compound & system & functional & remark & binding energy (positive if bound) relative to 2 separate atoms of interstitial H 5.4 Å into the amorphous Al2O3 (Fermi level at the CBM of orthorhombic Hf0.5Zr0.5O2) [eV] \\
\hline
V_O carrying 2 extra H atoms near the amorphous Al₂O₃/orthorhombic Hf₀.₅Zr₀.₅O₂(100) interface & distance from interface 1 into the amorphous Al₂O₃: 0.7 Å & r²SCAN & one site in one model; not checked against measurements & 1.54 \\